Calculated properties

With DFT (r2SCAN), we obtain for Sc2Mg3Ag4 (space group P-3m1) a L* (CIELAB colour) of 77, an a* value of 5, a b* coordinate in CIELAB colour space of 9 and a CIELAB chroma C* of 10.

With DFT (r2SCAN), we obtain for O7P2Zn2 (space group C2, no. 5) a ΔHf of -2.13 eV atom⁻¹. As measured, O7P2Zn2 (C2/c) has a formation enthalpy of -600 kcal/mol (single crystal, 298.15 K).

Calculations on Ge4LaRh2Y (space group Immm, no. 71) with DFT (r2SCAN) yield a La 5d PDOS at EF (states/eV/La atom) of 0.44, a La 4f PDOS at EF (states/eV/La atom) of 0.055, an Y 4d PDOS at EF (states/eV/Y atom) of 0.31, a Rh 4d PDOS at EF (states/eV/Rh atom) of 0.33, a Ge 4s PDOS at EF (states/eV/Ge atom) of 0.021 and a Ge 4p PDOS at EF (states/eV/Ge atom) of 0.22.

Calculations on Ti2MnFeIr2Al2 (space group P-4m2) with DFT (r2SCAN) yield a 3d-projected electron count per Ti site in the occupied bands of 2.9, a Ti 3d-band center vs. EF (occupied states) of -2.50 eV, a 3d-projected electron count per Mn site in the occupied bands of 5.7, a Mn 3d-band center vs. EF (occupied states) of -2.99 eV, a 3d-projected electron count per Fe site in the occupied bands of 7.0 and a Fe 3d-band center vs. EF (occupied states) of -1.62 eV.

With r²SCAN+rVV10, we obtain for CdSe4Zn3 (space group Amm2, no. 38) a 4d-projected electron count per Cd site in the occupied bands of 10, a mean energy of the filled cadmium 4d states measured from the valence band edge of -7.99 eV, a 3d-projected electron count per Zn site in the occupied bands of 10, a mean energy of the filled zinc 3d states measured from the valence band edge of -6.49 eV, a 4p-projected electron count per Se site in the occupied bands of 5.2 and a mean energy of the filled selenium 4p states measured from the valence band edge of -2.48 eV.

Calculations on Ba2O10TeV2 (space group Pbca, no. 61) with DFT (r2SCAN) yield a computed minimum direct energy gap of 3.10 eV and a computed band gap including spin-orbit coupling of 3.06 eV.

Calculations on BaMgTl (space group P4/nmm) with DFT (r2SCAN) yield a Mg quadrupolar coupling constant CQ (absolute value) of 0.729 MHz, a maximum magnesium nuclear quadrupole resonance (NQR) frequency of 0.219 MHz, a Vzz(Tl) of 7.16 ×10²¹ V/m² and an EFG asymmetry parameter η at the Tl site of 0.00.

Calculations on Ba3Ir2Sn4 (space group C2/m, no. 12) with DFT (r2SCAN) yield an elastic stiffness constant C11 of 50.5 GPa, an elastic stiffness constant C12 of 42.1 GPa, an elastic stiffness constant C13 of 23.1 GPa, an elastic stiffness constant C22 of 96.7 GPa, an elastic stiffness constant C23 of 20.6 GPa and an elastic stiffness constant C33 of 112 GPa.

Calculations on CaLi3MnN3 (space group R-3, no. 148) with DFT (r2SCAN) yield an average QTAIM charge of Li of 0.86 e, an average QTAIM charge of Ca of 1.48 e, an average QTAIM charge of Mn of 1.20 e and an average QTAIM charge of N of -1.75 e.

With r²SCAN+rVV10, we obtain for Ba4CuIr2Zn (space group P-6m2, no. 187) a volume-specific absorption cross-section σ_abs/V of a small sphere in H₂O (400–700 nm) of 20 μm²/μm³ and a volume-specific absorption cross-section σ_abs/V of a small sphere in H₂O (700–1350 nm) of 11 μm²/μm³.

Calculations on C13H17BrClNO2 (space group P21) with r²SCAN+rVV10 yield a computed minimum direct energy gap of 4.55 eV.

Calculations on CuFe2Pd6 (space group Fmmm, no. 69) with DFT (r2SCAN) yield a G of 55.9 GPa, an E-modulus of 152 GPa, a ν of 0.36, a D_calc of 10.6 g/cc, an inverse volume compressibility of 176 GPa and a universal anisotropy index A^U of 1.5.